Calculated properties

formula  symmetry  method  remark  Cl K-edge XANES first-peak cross section (BSE) [Mb]
Li5PSe4Cl2  Amm2, orthorhombic  the Bethe-Salpeter equation for an X-ray absorption spectrum (on r2SCAN's bands)  -  0.23
DyICl2  C2/m, monoclinic  the Bethe-Salpeter equation for an X-ray absorption spectrum (on r2SCAN's bands)  -  0.13
K5AuCl4  C2/m, monoclinic  the Bethe-Salpeter equation for an X-ray absorption spectrum (on r2SCAN's bands)  at one of Cl's 2 sites  0.20
cubic KClO4  F-43m, cubic  the Bethe-Salpeter equation for an X-ray absorption spectrum (on r2SCAN's bands)  -  1.53